Computed values

Crystal, Symmetry, System, Functional, Heat of solution of Mg on Al's site [eV], Heat of solution of Mg on Al's site at saturation [eV], Change of volume by one atom of Mg on Al's site [Å³]
orthorhombic AlCHf₃, #63, dilute-limit Mg incorporation, DFT-PBEsol, 0.73, 0.73, 3.9